Computed values

crystal; system; method; remark; result
Ge–Si bond cleavage in GeH2(OH)-SiH3 (a cluster model of SiGe) by aqueous F⁻ in the presence of NH4⁺; 3 additional explicit water molecules, 1 M preassociated etchant, associative pathway; ωB97M-V/SMD//B3LYP-D4; this method missed its lab check; "relative Gibbs energy of the pre-reactive complex (25 °C, separated reactants as zero) 25.9 kJ/mol; Gibbs free energy of the first intermediate (adduct) relative to the separated reactants at 25 °C 31.2 kJ/mol; relative Gibbs energy ΔG of INT2 (bond cleaved, incoming group bound to the central atom, 25 °C, separated reactants as zero) 130.7 kJ/mol; free energy of the third activated complex (H transfer) relative to the sum of the individual reactant free energies at 25 °C 135.0 kJ/mol; Gibbs free energy of the product complex relative to the separated reactants at 25 °C 20.0 kJ/mol"
thermal ALD of Mo on Mo(111) using Cp2MoH2 followed by H2O; doses: 10 Pa for 2 s then 100 Pa for 10 s, with 5 s purges; a mean-field microkinetic model on RPBE//rev-vdW-DF2 (worse than guessing on published processes); "this model missed its lab check; the precursor already loosens a ligand as it lands; the model has no sink for the precursor's carbon, so any that stays limits growth; saturation is unsure, as dense layers rebuild the surface; no growth of Mo, with solid Mo2C favoured; that may be false, as this functional puts deposition too far uphill"; net Mo GPC at 200 °C 0.055 atoms/nm²
clean Ta-terminated θ-TaN(0001); ordered monolayer of the phosphonic acid C6H7O3P (R-PO(OH)2 → RPO3H* + ½ H2, R = phenyl); BEEF-vdW on rev-vdW-DF2 geometries; "this kind of calculation missed its lab check; at one density or more, a packing with broken molecules is lower, so the layer may not last; at one density or more, not every molecule is bonded to the surface; at one density or more, a ring has leant over, and binds through its carbons; at one density or more, a proton has passed between the heads, so the equation gives their average form; at one density or more, a packing that reacted further is lower, so the layer may not last"; surface density that minimises the energy per adsorbed molecule (3.36, 3.84 and 4.48 compared) 3.84 molecules/nm²
monoclinic zirconium(IV) oxide; Zr-site Ga complexed with O-site C, +1 charge state, on the oxygen site with 3 zirconium neighbors between 2.05 and 2.16 Å; DFT (r2SCAN); -; "Bader effective charge of an individual O atom at a distance of 4.1 Å from the defect center -1.31 e; Bader effective charge of an individual O atom at a distance of 5.0 Å from the defect center -1.34 e"